| crystal | case | theory | remark | Pt 6s AO contribution to the ionized MO (vertical ionization) [%] | Pt 5d AO contribution to the ionized MO (vertical ionization) [%] | O 2p AO contribution to the ionized MO (vertical ionization) [%] | fraction of the vertically ionized orbital outside the occupied free-atom shells [%] | root-mean-square orbital radius r_rms of the electron removed by vertical ionization [angstrom] |
|---|---|---|---|---|---|---|---|---|
| gaseous PtO2 | name: platinum dioxide | ωB97M-V//ωB97X-D3(BJ) | spin-contaminated | 42 | 36 | 18 | 4 | 1.4 |